Computed values

PBEsol+DMFT run on La2Pd2Si (space group Immm) finished: calculated band gap = 0.00 eV
HSE06 hybrid DFT run on cubic ZrAuCuAl (space group F-43m, no. 216) finished: density of states within about 0.2 eV of the Fermi level = 0.304 states/eV per atom, mean Fermi velocity = 7.465 10⁵ m/s, shear modulus (Hill average) = 34.05 GPa, Young's modulus (Hill average) = 94.52 GPa, elastic constant C11 = 166.4 GPa, elastic constant C12 = 128.0 GPa
PET-OMat-S (machine-learned potential) run on rhombohedral Ba2AgSb (space group R3m, no. 160) finished: shear modulus (Hill average) = 7.62 GPa, Young's modulus (Hill average) = 19.82 GPa, elastic constant C11 = 30.61 GPa, elastic constant C12 = 13.88 GPa, elastic constant C13 = 9.65 GPa, elastic constant C33 = 23.27 GPa
mBEEF run on trigonal SnPtS2Te2 (space group P3m1, no. 156), +1% biaxial strain parallel to (0001) finished: density of states within about 0.2 eV of the Fermi level = 0.257 states/eV per atom
rSCAN run on cubic ScIr2Ga (space group Fm-3m, no. 225), -2% biaxial strain parallel to (110) finished: density of states within about 0.2 eV of the Fermi level = 0.097 states/eV per atom
rVV10 run on orthorhombic lanthanum sulfide bromide (space group Pmmn, no. 59), using the DySBr cell parameters finished: lowest optical phonon at the zone centre (negative if imaginary) = -38.34 cm⁻¹
DFT (PBEsol) run on orthorhombic Mg3Hf2TiIr3Ga3 (space group Imm2, no. 44), +3.6% biaxial (001) strain at constant perpendicular cell length (remark: without LO-TO splitting) finished: highest zone-center phonon = 329 cm-1
PET-OMat-S (machine-learned potential) run on rhombohedral NaAg2ScCl6 (space group R3, no. 146) finished: shear modulus (Hill average) = 6.47 GPa, Young's modulus (Hill average) = 17.98 GPa, elastic constant C11 = 37.67 GPa, elastic constant C12 = 23.60 GPa, elastic constant C13 = 22.30 GPa, elastic constant C33 = 34.64 GPa
HSE06+D3 run on tetragonal vanadyl phosphate (space group P4/nmm, no. 129) finished: lattice constant a = 6.154 Å, density = 3.266 g/cm³, mean distance to the nearest neighbour = 1.537 Å
DFT (PBEsol) run on half-Heusler lithium zinc arsenide finished: Poisson's ratio (Hill average) = 0.207, longitudinal speed of sound in a polycrystal = 4.979 km/s, transverse speed of sound in a polycrystal = 3.026 km/s, elastic Debye temperature = 387.5 K
PBEsol+D3(BJ) run on monoclinic K2LaBiS4 (space group P2/m, no. 10) finished: volume = 26.1 Å³/atom
DFT (PBEsol) run on SrPtZn (space group P63/mmc) finished: elastic constant C44 = 30.99 GPa, Drude plasma energy (mean over directions) = 5.000 eV, Drude plasma energy (in the basal plane) = 5.429 eV, Drude plasma energy (along c) = 4.008 eV, resistivity times mean free path, ρλ (mean over directions) = 16.17 10⁻¹⁶ Ω m², resistivity times mean free path, ρλ (in the basal plane) = 14.03 10⁻¹⁶ Ω m²